formula; symmetry; case; theory; result
CF3I; Cmce; at 1.5 GPa; r²SCAN+D3(BJ); hole mass (harmonic mean over directions) 1.462 m_e
TiTa5NiPt; Pmm2; -; GGA-PBEsol; density of states within about 0.2 eV of the Fermi level 0.660 states/eV per atom